## clean (010)-oriented NiSi surface (Pnma convention, b shorter than a and c), surface Ni atom (bonded to 4 Si, and to Cl of the adsorbate; 0.2 Å above the adsorbate-free surface's top heavy atom) beside reacted SiMeCl3 (split into CH3Cl2Si (on Ni and Si) and Cl (on Si)), adsorbate coverage of 0.89 per nm²
RPBE ΔSCF on r2SCAN+rVV10 geometries results
remark: its lab check passed, but had no case like this; the thin slab distorts; the surface is metastable, as it has a lower form; its calibration, in a metal, may not carry over; other products may be lower
binding energy of the Ni 2p3/2 photoemission line (zero at the Fermi level, calibrated using one measured line): 852.81 eV